Ru substituting for Al at the coincidence interface of Al-terminated θ-CuAl2(001) with Ti(0001), most stable site, one solute atom per 1.08 nm², matched at 3:15 surface cells, rotated by 15°, Ti strained by 0.1% and -3.6% | r2SCAN meta-GGA (remark: an idealized interface, with no sites tried inside the Ti; the partner has distorted; the host has moments that may be an artifact; the interface was relaxed in a higher electronic state) | d_min(Ru-Ti) at the Ru solute: 2.43 Å | d_min(Ru-Al) at the Ru solute: 2.50 Å | d_min(Ru-Cu) at the Ru solute: 2.82 Å | volume of the Voronoi polyhedron around the Ru solute: 14.8 Å^3